Calculated properties

Formula	Functional	Remark	Thermodynamic threshold (T = 0 K) [eV]
the gas-phase dissociative electron attachment e⁻ + Ta(CF3)F4 → TaF4 + CF3⁻	B2GP-PLYP-D3(BJ)//ωB97X-D3(BJ)	not checked against measurements	1.04
gas-phase dissociative electron attachment e⁻ + SeH(SiMe3) → SeH + SiMe3⁻	r²SCAN-D4//ωB97X-D3(BJ)	not checked against measurements	2.73